DFT results

According to GGA-PBE, the (100) surface of PtCuAl4 (I422) (6.1 Å film) has a work function φ of 4.4 eV.
At the GGA-PBEsol level, the (100) surface plane of Co$_4$Pt$_2$Ni (C2/m, No. 12) (t$_{film}$ = 12.7 Å) shows a work function φ of 4.9 eV.
At the AM05 level, the (11$\bar{2}$0) surface plane of GeSiCSn (P3m1, No. 156) (t$_{film}$ = 5.6 Å) shows a work function φ of 4.8 eV.
According to GGA-PBE, the (010) surface plane of FeCoNi (Imm2, No. 44) (t$_{film}$ = 5.3 Å) has a work function φ of 4.3 eV.
At the r²SCAN level, the (100) surface plane of CoNiGeSi (P2$_1$, No. 4) (t$_{film}$ = 4.5 Å) shows a work function φ of 4.8 eV.
According to GGA-PBE, the (010) surface plane of ordered Ta$_{0.5}$Nb$_{0.5}$P (Cm, No. 8) (t$_{film}$ = 8.3 Å) has a work function φ of 4.6 eV.
At the GGA-PBE level, the (110) surface of FeCu (P4/mmm) (7.0 Å film) shows a work function φ of 4.2 eV.
At the GGA-PBEsol level, the (010) surface plane of ordered PtGe$_{0.5}$Si$_{0.5}$ (Pmc2$_1$, No. 26) (t$_{film}$ = 18.1 Å) shows a work function φ of 4.7 eV.
According to optB88-vdW, the (010) surface of Ru3Al (Immm) (4.3 Å film) has a work function φ of 4.9 eV.
At the DFT-LDA level, the (001) surface plane of AuNiSn (I4/mmm, No. 139) (t$_{film}$ = 6.3 Å) shows a work function φ of 4.7 eV.
According to optB88-vdW, the (010) surface plane of ordered NiGe$_{0.5}$Si$_{0.5}$ (Pmn2$_1$, No. 31) (t$_{film}$ = 10.7 Å) has a work function φ of 4.7 eV.
According to DFT-LDA, the (110) surface plane of MoSi2-type Hf$_2$Cu (I4/mmm, No. 139) (t$_{film}$ = 6.6 Å) has a work function φ of 4.2 eV.
According to PBE+D3, the (001) surface plane of ZnSn$_2$O$_5$ (Cmcm, No. 63) (t$_{film}$ = 5.2 Å) has a work function φ of 6.0 eV.
According to GGA-PBEsol, the (11-20) surface of GaAl3As3Bi (R3m) (6.2 Å film) has a work function φ of 4.9 eV.
At the vdW-DF level, the (110) surface plane of η-AuSn$_4$ (Ccce, No. 68) (t$_{film}$ = 8.5 Å) shows a work function φ of 4.0 eV.
According to GGA-PBEsol, the (010) surface plane of VCoCu (Imm2, No. 44) (t$_{film}$ = 10.5 Å) has a work function φ of 4.6 eV.
At the PBE+D3(BJ) level, a two-dimensional crystal of ZrSnSe$_4$ (P2/m, No. 10) (1-layer) shows a work function φ of 5.8 eV.
According to r²SCAN, the (0001) surface of NbGe2 (P6222) (4.5 Å film) has a work function φ of 4.3 eV.
At the GGA-PBEsol level, a two-dimensional crystal of ordered ZrVS$_{1.5}$Se$_{2.5}$ shows a work function φ of 5.4 eV.
According to r2SCAN+rVV10, the (110) surface plane of Cr$_2$In (I4/mmm, No. 139) (t$_{film}$ = 6.4 Å) has a work function φ of 4.7 eV.
According to GGA-PBE, the (10$\bar{1}$0) surface plane of zirconium nitride (ZrN) (P6$_3$/mmc, No. 194) (t$_{film}$ = 8.2 Å) has a work function φ of 3.2 eV. Experimentally, ZrN (Fm-3m) has a work function of 3.9 eV.
According to DFT-LDA, the (010) surface of TiMoPt2Ni2 (Cm) (8.2 Å film) has a work function φ of 4.4 eV.
At the PW91 level, the (110) surface plane of rocksalt nickel hydride (t$_{film}$ = 21.1 Å) shows a work function φ of 4.5 eV.
According to r²SCAN, the (110) surface plane of fct CoPt (t$_{film}$ = 5.7 Å) has a work function φ of 5.0 eV.